Calculated properties

aqueous half-reaction [MoOF5(OH)]²⁻ + H⁺ + e⁻ ⇌ [MoOF5]²⁻ + H2O by r²SCAN-D4/SMD//B3LYP-D4 with 12 explicit outer waters (remark: the method's mean absolute error on like measurements is 0.30 V) -> standard reduction potential vs. SHE 0.96 V
the aqueous half-reaction [WO2(OH)(H2O)3]⁺ + H⁺ + e⁻ ⇌ [WO(OH)2(H2O)3]⁺ by ωB97M-V/C-PCM//B3LYP-D4 with no outer waters (remark: the same calculation in ωB97M-V/SMD missed its lab check) -> standard reduction potential vs. SHE -0.17 V